| Compound | Symmetry | Case | Method | Remark | Distance between Cr and its nearest neighbor O in the 0 charge state [Å] |
|---|---|---|---|---|---|
| ferroelectric LiNbO3 | R3c | interstitial Cr | r²SCAN | this charge state isn't settled | 2.03 |